Calculated properties

r2SCAN meta-GGA gives BeGa2SnP4 (space group I-4) an E_form of -0.41 eV/atom.